Simulation summary

rev-vdW-DF2 predicts that the reaction Ru(EtCp)(dmpd)* → Ru(CH3C(CH)CHC(CH2)CH3)(EtCp)* + H* on Ru(0001) precovered with 3.8 NH per nm² (1.59 nm² cell, dmpd: 2,4-dimethylpentadienyl) has a C-H distance in the transition state (breaking bond) of 1.46 Å, a magnitude of the transition state's imaginary frequency (rigid slab) of 456 cm-1, a net Bader charge on the adsorbate in the transition state of -0.35 e and a zero-point correction to the forward barrier of -0.24 eV.

rev-vdW-DF2 predicts that the step in which adsorbed CCHCHCHCCH$_2$CH$_2$CHO and adsorbed O react to give adsorbed CCHCHCHCCH$_2$CH$_2$CO and adsorbed OH on Rh(111) has a C-H distance in the transition state (breaking bond) of 1.30 Å, a H-O distance in the transition state (forming bond) of 1.39 Å, a magnitude of the transition state's imaginary frequency (rigid slab) of 1220 cm-1, a net Bader charge on the adsorbate in the transition state of -1.35 e and a zero-point correction to the forward barrier of -0.15 eV.

rev-vdW-DF2 predicts that the reaction Mo(PhEt)2* → Mo(cyclo[C(CHCH3)CHCHCHCHCH])(PhEt)* + H* on Mo(110) precovered with 0.6 PhEt per nm² (1.75 nm² cell, PhEt: ethylbenzene) has a C-H distance in the transition state (breaking bond) of 1.46 Å, a magnitude of the transition state's imaginary frequency (rigid slab) of 877 cm-1, a net Bader charge on the adsorbate in the transition state of -0.89 e and a zero-point correction to the forward barrier of -0.14 eV.

rev-vdW-DF2 predicts that the step in which adsorbed CH$_2$CC(O)CCHCHC and adsorbed O react to give adsorbed CHCC(O)CCHCHC and adsorbed OH on Ir(111) (remark: close to its periodic image, so may depend on the cell's size; a much lower path may exist) has a C-H distance in the transition state (breaking bond) of 1.28 Å, a H-O distance in the transition state (forming bond) of 1.33 Å, a magnitude of the transition state's imaginary frequency (rigid slab) of 1249 cm-1, a net Bader charge on the adsorbate in the transition state of -1.26 e and a zero-point correction to the forward barrier of -0.15 eV.

rev-vdW-DF2 gives the CH$_3$C(CH$_2$)C(CH$_2$)CH$_2$_ads → CH$_2$C(CH$_2$)C(CH$_2$)CH$_2$_ads + H_ads step on the Ru/Si-terminated surface of CsCl-type RuSi(110) a C-H distance in the transition state (breaking bond) of 1.65 Å, a magnitude of the transition state's imaginary frequency (rigid slab) of 488 cm-1, a net Bader charge on the adsorbate in the transition state of -0.84 e and a zero-point correction to the forward barrier of -0.19 eV.